Zr3Te (I-4, #82) by r2SCAN+rVV10 -> heat of formation -0.6 eV atom⁻¹
Ta4Co4Si7 (I4/mmm, #139) by r2SCAN -> heat of formation -0.6 eV atom⁻¹